Formula, System, Method, Remark, Log10 of the binding constant at 25 °C
aqueous-phase complex formation equilibrium [Mo(H2O)6]³⁺ + C2H3O2⁻ ⇄ [Mo(C2H3O2)(H2O)5]²⁺ + H2O, "ligand, in any protonation state: acetate", ωB97M-V/C-PCM//B3LYP-D4 with no outer waters, the same calculation in ωB97M-V/SMD missed its lab check, 22.3
the aqueous equilibrium [Sn(CH3N5)(OH)(H2O)2]⁺ + CH2N5⁻ ⇌ [Sn(CH2N5)(CH3N5)(OH)] + 2 H2O, "ligand, in any protonation state: 5-aminotetrazolate", PBE0-D3(BJ)/SMD//B3LYP-D4 with no outer waters, the same calculation in ωB97M-V/SMD missed its lab check; the method's mean absolute error on like measurements is 10.0 log units, 6.7